crystal & space group & functional & V/N [Å³/atom] \\
\hline
RbSbF$_{6}$ & Cmcm & DFT-PBE & 30.6 \\